Calculated properties

Formula; Case; Theory; Remark; Result
non-crystalline SiO2 bearing 4.1 fluorine atoms per nm²; etch step (*O)2SiF2 + HF(g) + HF(g) → (*O)SiF3 + *OH + HF(g) (HF breaking the Si-O back bond, with a second HF as the proton's relay), central Si with r(Si–F) = 1.56, 1.58 Å and r(Si–O) = 1.60, 1.61 Å before reaction, scissile bond 1.61 Å, A_cell = 1.45 nm²; r2SCAN+rVV10; "a lower adsorbed state, with the proton already passed, may exist; one patch of a glass that a learned potential made; one site of one small amorphous model; the surface is metastable, as it has a lower form"; "zero-point energy correction to the barrier relative to the adsorbed reactant -0.10 eV; zero-point contribution to the pre-reaction co-adsorption energy of the two molecules 0.17 eV"
Si(111), with one H on each top Si atom; "etch step H2O2(g) → H2O (near the surface, with no covalent bond to it) + O (on a further Si and a further H), with the surface's Si-H parted (the first reaction of H2O2 near the Si-Si back bond of (*Si)Si(OH)3; once the site has reacted with 2 H2O), 1.15 nm² cell"; r2SCAN+rVV10; -; "zero-point energy correction to the barrier relative to the adsorbed reactant -0.07 eV; ZPE(TS) − ZPE(separated reactants) 0.01 eV; ΔZPE_ads (before reaction) 0.08 eV; ΔZPE of reaction, from isolated reactants to product 0.08 eV"
Ge(111) surface with each topmost Ge atom bonded to one H atom; etch step (*Ge)3GeH + H2O(g) → (*Ge)3Ge(OH) + H2(g) (H2O replacing H), cell area 1.25 nm²; r2SCAN+rVV10; -; "zero-point energy correction to the barrier relative to the adsorbed reactant -0.10 eV; ZPE(TS) − ZPE(separated reactants) -0.07 eV; ΔZPE_ads (before reaction) 0.02 eV; zero-point correction ΔE_ZPE to the energy of reaction from isolated reactants to isolated products -0.15 eV"
clean 2×1 Ge(001) with all top-layer sites occupied by silicon; reaction SiH3CH3(g) → SiH2CH3* + H* (dissociative adsorption) at the two atoms of one dimer (bare Si and bare Si), 2.56 nm² supercell; r2SCAN+rVV10; -; "ZPE correction to the activation barrier, relative to the adsorbed state -0.02 eV; ΔZPE of the transition state relative to the separated reactants 0.01 eV; ΔE_ZPE of adsorption, prior to reaction 0.02 eV; ΔZPE of reaction (separated reactants → product) 0.04 eV"